At the HSE06-D3//r²SCAN+rVV10 level, atomic H adsorbed on Si(111), with one CH3 on each top Si atom (coverage 0.87 per nm², reacted: CH4 (with CH3 from the surface, unbound)) (remark: not checked against measurements; other products may be lower) shows a reactive chemisorption energy, gas-phase reference (negative = exothermic) of -1.63 eV.
According to HSE06-D3//r²SCAN+rVV10, atomic F adsorbed on α-cristobalite SiO2(101) with 2.4 OSiMe3 and 2.4 OH per nm² (coverage 0.61 per nm², reacted: on 1 Si, CH3 came loose from the slab, and in the surface 1 Si-C bond opened) (remark: not checked against measurements; one of several forms of this termination; other products may be lower) has a reactive chemisorption energy, gas-phase reference (negative = exothermic) of -3.25 eV.